Computed values

A zirconium-on-scandium substitution (site 3 of 3) in rhombohedral Sc3In2Al3N8 (space group R3m) (11.1% Zr) was studied in r2SCAN, where its cell parameter a equals 3.101 Å, its length of lattice vector c equals 60.91 Å, its average nearest-neighbor distance at the 6-coordinate dopant site equals 2.211 Å and its relative change in volume per atom equals 0.372 %.
Within r2SCAN, Ni substituting for Pd in BaPd2Al9 (space group P6/mmm) (1 in 4) is found to have a cell parameter a of 8.078 Å, a length of lattice vector c of 4.048 Å, an average nearest-neighbor distance at the 3-coordinate dopant site of 2.275 Å and a relative change in volume per atom of -2.042 %.
rhombohedral Ga4BAs4Sb (space group R3m) was studied in r2SCAN, where its cell parameter a equals 3.964 Å and its length of lattice vector c equals 48.79 Å.
Within r2SCAN, Ca substituting for Rh in WRh3 (space group P63/mmc) (1 in 18) is found to have a cell parameter a of 5.523 Å, a length of lattice vector c of 4.386 Å, an average nearest-neighbor distance at the 12-coordinate dopant site of 2.810 Å and a relative change in volume per atom of 2.835 %.
Within r2SCAN, Ag substituting for Pd in NbPdSi (space group Pnma) (1 in 8) is found to have a cell parameter a of 6.479 Å, a b-axis lattice constant of 3.742 Å, a length of lattice vector c of 7.511 Å, an average nearest-neighbor distance at the 4-coordinate dopant site of 2.499 Å and a relative change in volume per atom of 0.768 %.
Within r2SCAN, tetragonal TiNbC2 (space group P4/mmm) is found to have a cell parameter a of 3.123 Å and a length of lattice vector c of 4.408 Å.
An aluminum-on-cobalt substitution (next to 8 Ga) in tetragonal Co3ZnGa2 (space group P4/mmm) (1 in 12) was studied in PBEsol, where its cell parameter a equals 2.886 Å, its length of lattice vector c equals 8.435 Å, its average nearest-neighbor distance at the 8-coordinate dopant site equals 2.599 Å and its relative change in volume per atom equals 2.863 %.
Within r2SCAN, an indium-on-cadmium substitution in monoclinic MgCdZnO3 (space group C2/m) (25% In) is found to have a cell parameter a of 13.99 Å, a b-axis lattice constant of 3.099 Å, a length of lattice vector c of 6.241 Å, an average nearest-neighbor distance at the 6-coordinate dopant site of 2.239 Å and a relative change in volume per atom of 1.630 %.